Simulation summary

| Crystal | Case | Method | Bond length from Sr to the ligand's OH [Å] | Strontium–hydroxide bond length [Å] | Shortest strontium–water bond length [Å] | Maximum Sr–O(water) bond length [Å] |
|---|---|---|---|---|---|---|
| uncharged aqueous species [Sr(H3SiO4)(OH)(H2O)6] | distorted dodecahedral, singlet, ligand bound by 1 OH, protonated at O ×2 and coordinated O; ligand, in any protonation state: silicate | B3LYP-D4/C-PCM with no outer waters | 2.707 | 2.517 | 2.583 | 2.845 |